First-principles data

Formula & Space group & Case & Theory & Remark & Result \\
\hline
Au & Fm-3m & Y on Au's site at the 1/2⟨110⟩ 60° dislocation, Burgers vector 1/2⟨110⟩, line along ⟨110⟩, glide plane (111), one defect per 8.7 Å of line & DFT-PBEsol & - & shortest interatomic distance to Y in the bulk crystal 2.90 Å; Lowdin charge of Y, bulk -0.31 e \\
an extra Y atom in amorphous SiOCN with 11% H & - & charge 0, mean over cells' lowest sites & DFT-r2SCAN & this method missed its lab check; the glass is a bond-switching model; charge or spin leaves the guest in some cells & NN distance around Y 2.08 Å \\